Simulation summary

With r2SCAN meta-GGA, we obtain for an O atom (bonded to 2 In and 1 Ga at 1.84 to 2.14 Å) in amorphous InGaZnO4 (defect-free, quenched sample 3) (remark: such values missed their lab check; a learned potential made the glass) a ¹⁷O quadrupole coupling constant (C_Q) of 5.33 MHz and a quadrupolar asymmetry parameter η_Q of 0.41.

Calculations on the reaction O-Zr(NMe2)3* + H → O-Zr(NMe2)2* + HNMe2 (ligand's removal by a hydrogen atom; following O-H* + Zr(NMe2)4 → O-Zr(NMe2)3* + HNMe2; the grafted Zr is bonded to one O and one OH of the surface) on low-cristobalite SiO2(101) with 4.9 single silanol groups per square nanometre (1.63 nm² surface cell) with ωB97M-V//r2SCAN+rVV10 (remark: not checked against measurements; other bonds change too) yield an energy of reaction between isolated reactants and isolated products of -1.21 eV, a pre-desorption reaction energy, from separated reactants to adsorbed products of -1.84 eV and a desorption energy of the gaseous product of 0.63 eV.

With r2SCAN+rVV10, we obtain for the reaction Ga* + 3 F* + 2 HNMe2(g) → Ga vacancy + GaF(NMe2)2(g) + 2 HF(g) at a top Ga atom (originally bonded to 3 F and 2 O) on fluorine-passivated β-Ga2O3(010) with 11.6 fluorine atoms per nm² (1.37 nm² surface cell) (remark: this method missed its lab check on which materials etch; the surface is metastable, as it has a lower form) an overall reaction energy per removed atom of 5.74 eV.

With RPBE ΔSCF on r2SCAN+rVV10 geometries, we obtain for a Co atom (in C5H5Co; bonded to 5 C, and to 3 Ir of the surface) of reacted CoCp(CO)2 (split into C5H5Co (on Ir) and 2 × CO (on Ir)) on bare Ir(111) (coverage 0.98 per nm²) (remark: its lab check passed, but had no case like this; its calibration, in a metal, may not carry over; other products may be lower; less sure for a transition metal in a compound) a Co 2p3/2 binding energy (referenced to the Fermi level, calibrated to one measured line) of 778.44 eV.

Calculations on AlCpCl2 adsorbed on Al-terminated Al3Ti(110) with RPBE//rev-vdW-DF2 (remark: the same calculation in rev-vdW-DF2 missed its lab check) yield an adsorption energy (negative values indicate binding) of -0.89 eV and a formation energy relative to Al(s), CH4(g), HCl(g) and H2(g) of 3.53 eV.

With HSE06 hybrid DFT, we obtain for the Vac_Si–C_Si pair in 4H-CSi (space group P63mc, no. 186) (4H polytype, charge -1, spin 3/2, on the hexagonal site of Si and the quasi-cubic site of Si, about Cs symmetry, nucleus: C with 3 Si at 1.82 to 1.84 Å, 3.41 Å from the atom with the most spin, mean of 2 alike) a ¹³C Fermi contact term a of 42.4 MHz, an anisotropic ¹³C HFC A_aniso (A∥ = A_iso + 2A_aniso) of 16.4 MHz, a Voronoi spin population of the atom of 0.567 electrons, a site-projected net spin of s character (PAW sphere) of 0.027 electrons and a p contribution to the site's PAW-sphere spin magnetisation of 0.284 electrons.

Calculations on the loss of one F atom from adsorbed CF2C(O)CC(CF3)O to the Cu(111) surface, leaving CF3C(O)CC(CF)O* and F* with rev-vdW-DF2 (remark: not checked against measurements) yield a reaction energy relative to isolated adsorbed species, without coadsorbate interactions of 0.03 eV.

Calculations on the Mo-terminated A15 Mo3Si(001) / 2.8 O atoms per nm² / Mo2Si-terminated A15 Mo3Si(001) junction (stack given from the bottom upwards, close-packed rows aligned) with r2SCAN meta-GGA (remark: an idealized interface) yield an average QTAIM (Bader) charge of the interlayer O atoms of -1.33 e, a shortest O-Si contact of 1.68 Å and a shortest O-Mo contact of 1.98 Å.

Calculations on the Ge_Ti defect in anatase O2Ti (space group I41/amd, no. 141) (charge 0, atom: Ti with 6 O at 1.91 to 2.03 Å, 3.0 Å from the defect) with HSE06 ΔSCF on r2SCAN geometries (remark: such values missed their lab check, which had only other elements) yield a binding-energy shift of the Ti 2p photoemission peak from its position in the defect-free material of -0.05 eV.

Calculations on NiAs2 (space group Pbca) (r2SCAN structure, axes a < b < c) with DFT (PBEsol) yield a ⟨v_F⟩ of 4.07 ×10⁵ m/s.

With r2SCAN meta-GGA, we obtain for Ge on Ti's site in TiSi2 (space group Fddd) (rich limits set by the pure elements or spontaneous vacancies, ignoring other compounds) (remark: not checked against measurements) a defect formation energy of dissolved Ge, Ti-rich chemical potentials, bulk Ge reference of 5.08 eV and a defect formation energy of dissolved Ge, Si-rich chemical potentials, bulk Ge reference of 3.49 eV.

Calculations on the process WH(g) + e⁻ → W(g) + H⁺(g) + 2e⁻ with ωB97M-V//ωB97X-D3(BJ) (remark: not checked against measurements; a ground state's spin is unsure) yield a thermochemical reaction threshold ΔE(0 K) of 16.33 eV.

Calculations on the Au_Si defect in zinc-blende GeSi (ordered cell, defect charge -1, defect density 1e20 cm⁻³, scattering by free carriers not included) with r2SCAN + T-matrix and Boltzmann transport (remark: this method missed its lab check on dopants that give free carriers; rough, as its electronic state depends on the k-points; the real, disordered material conducts heat much less well; sensitive to a small gap between the defect's levels) yield a ⟨τ_ph-def⁻¹⟩ at 0.5 THz (IFC perturbation only) of 0.13 ns⁻¹, a ⟨τ_ph-def⁻¹⟩ at 1 THz (IFC perturbation only) of 2.9 ns⁻¹, a ⟨τ_ph-def⁻¹⟩ at 1.5 THz (IFC perturbation only) of 35 ns⁻¹, a ⟨τ_ph-def⁻¹⟩ at 2 THz (IFC perturbation only) of 200 ns⁻¹, a ⟨τ_ph-def⁻¹⟩ at 3 THz (IFC perturbation only) of 110 ns⁻¹ and a ⟨τ_ph-def⁻¹⟩ at 4 THz (IFC perturbation only) of 76 ns⁻¹.

Calculations on a C atom (in C6H5S; bonded to H and 2 C, and to Mo of the surface; C-C 1.43 to 1.44 Å, C-surface Mo 2.55 Å; one of 2 alike) of reacted PhSH (split into C6H5S (on Mo) and H (on Mo)) on bare Mo(110) (coverage 0.89 per nm²) with r2SCAN ΔSCF on r2SCAN+rVV10 geometries (remark: not checked against measurements; other products may be lower) yield a core-level C 1s binding-energy shift (relative to C bonded to H and 2 C in gaseous PhSH, 1.39 and 1.40 Å from its heavy neighbours, after adding the adsorbate-free surface's work function) of -0.97 eV, an initial-state part of the C 1s shift (relative to C bonded to H and 2 C in gaseous PhSH, 1.39 and 1.40 Å from its heavy neighbours, after adding the adsorbate-free surface's work function) of 1.77 eV and a final-state (screening) part of the C 1s shift (relative to C bonded to H and 2 C in gaseous PhSH, 1.39 and 1.40 Å from its heavy neighbours, after adding the adsorbate-free surface's work function) of -2.74 eV.

Calculations on tetragonal (P42/nmc) Hf0.5Zr0.5O2 with Sc on 6.25% of the cation sites and compensating vacancies on 1.56% of the O sites (clamped to the polar phase's (001) plane at -3% biaxial strain, in its own lowest orientation, one quasi-random Hf15Zr15Sc2O63 cell) with r2SCAN meta-GGA (remark: not checked against measurements) yield a one third of the trace of the optical dielectric tensor of 4.88.

With harmonic transition-state theory on rev-vdW-DF2, we obtain for the reaction AlH3(N(CH3)3)* → AlH2(N(CH3)3)* + H* on Ru(0001) precovered with 13.8 Al per nm² (surface cell area 1.02 nm²) (remark: this method missed its lab check on clean surfaces' barriers; an adsorbed state may be short-lived; the surface itself rearranges; no saddle, as the path falls straight to the products; may be too fast, as any rise to the separated fragments isn't counted; further bonds break past the saddle) a log10(k_f/s⁻¹) at 200 °C of 13.0, a log10(k_f/s⁻¹) at 300 °C of 13.1 and a log10(k_f/s⁻¹) at 400 °C of 13.1.